DFT results

tetragonal SrTiO3 (I4/mcm), vacancy of O next to a vacancy of Ti, charge -2, on the O site with 2 Ti at 1.96 Å and 4 Sr at 2.67 to 2.85 Å by r²SCAN (remark: such values missed their lab check, which had only other elements) -> initial-state Sr 3d binding-energy shift from the perfect crystal (one atom 2.9 Å from the defect's centre, the lower in value of 2 sorts there) -0.13 eV, initial-state Sr 3d binding-energy shift from the perfect crystal (one atom 2.9 Å from the defect's centre, the higher in value of 2 sorts there) -0.06 eV, initial-state Sr 3d binding-energy shift from the perfect crystal (one atom 3.0 Å from the defect's centre, the lower in value of 2 sorts there) -0.09 eV, initial-state Sr 3d binding-energy shift from the perfect crystal (one atom 3.0 Å from the defect's centre, the higher in value of 2 sorts there) 0.03 eV, initial-state Ti 2p binding-energy shift from the perfect crystal (one atom 3.0 Å from the defect's centre) -0.42 eV, initial-state Sr 3d binding-energy shift from the perfect crystal (mean over 2 atoms 3.8 Å from the defect's centre) 0.12 eV